Simulation summary

We ran PBE on the (10-10) surface plane of MoN in P6_3/mmc (slab thickness = 12.4 Å) and found that its surface energy γ is 1.96 J/m².
We ran HSE06@PBE on the (001) surface plane of rock-salt NaH (slab thickness = 21.6 Å) and found that its electron affinity is 0.82 eV.
We ran PW91 on the (11-20) surface plane of Al2PAs in R3m (slab thickness = 17.8 Å) (remark: doubtful: it includes the strain energy of another functional's geometry) and found that its surface energy γ is 0.84 J/m².
When the (10-10) surface plane of wurtzite ZnO in P6_3mc (slab thickness = 5.7 Å) is calculated with PBEsol, the surface energy γ is 1.15 J/m².
We ran MACE-MPA-0 (machine-learned potential) on a neutral H interstitial (H_i) in GeSiO4 in P-42_1m (24-atom cell, chemical potentials of the pure elements) and found that its defect formation enthalpy ΔH_f is 0.86 eV.
We ran LDA on WHfO4 in Cmmm (remark: doubtful: it includes the strain energy of another functional's geometry) and found that its formation enthalpy is -2.96 eV atom⁻¹.
When ZnMg3O4 in Pm-3m is calculated with rigid-ion Morse (force field), the mean atomic volume is 9.4 Å3/atom.
When InAl5N6 in P2/m is calculated with HSE06, the calculated widest band gap in the vicinity of the Fermi level is 4.778 eV and the calculated energy gap between occupied and unoccupied states is 4.778 eV.
When the neutral H vacancy (V_H) in PdLi2H4 in I4/mmm (supercell of 28 atoms) is calculated with PBEsol, the mean outward relaxation of the nearest neighbours around the defect is -0.073 angstrom and the maximum host-atom displacement is 0.406 angstrom.
We ran LDA on an isolated sheet of In2TeSe in Pmn2_1 (2-layer stack) and found that its m_e* is 0.13 m_0.
We ran PBE on Sc substituting for Cr in a sheet of GeCrTe3 (1 in 6) and found that its total magnetic moment per cell is 15 μ_B and its largest local magnetic moment (spin contribution) is 2.860 μ_B.
We ran PBEsol on Os4ScLu in P6_3mc and found that its density of electronic states g(E) within roughly 0.4 eV on either side of the Fermi level is 0.900 states/eV per atom and its LuOs2–ScOs2 mixing energy (P63/mmc endmembers as reference) is 2.071 meV/atom.
When PtPdTe2 in C2/m is calculated with PET-OMAD-S (machine-learned potential) (remark: without LO-TO splitting), the ω_max(Γ) is 202 cm⁻¹.
We ran PBEsol+D3(BJ) on Cd replacing In (Cd_In) in CuAu-ordered GaInP2 in P-4m2 (1/8 substitution) (remark: doubtful: it includes the strain energy of another functional's geometry) and found that its substitution energy E_sub is 0.98 eV.
When α-cristobalite GeO2 in P4_12_12 is calculated with HSE06, the calculated band-gap energy is 5.13 eV. When GeO2 (rutile, P42/mnm) is measured, the band gap is 4.68 eV.
When a sheet of α-SnSe in Pnma (4 layers) is calculated with LDA (VWN), the calculated direct gap E_g,dir is 0.839 eV. Experimentally, bulk SnSe (Pnma) has a smallest direct gap of 1.3 eV (bulk).